Task: estimate the HISS result for N on O's site in amorphous InGaZnO4 (cooled at 3 K/ps) (at an O site originally bonded to Ga at 1.84 Å, In at 2.06 Å, In at 2.12 Å) (remark: a learned potential made the glass; not checked against measurements, and a related check on crystals missed; a single hole may be bound too weakly; one site in one model).
Answer: transition level below conduction band (+1/0) 1.88 eV, transition level below conduction band (0/-1) 1.23 eV, transition level above valence band (+1/0) 1.71 eV and transition level above valence band (0/-1) 2.36 eV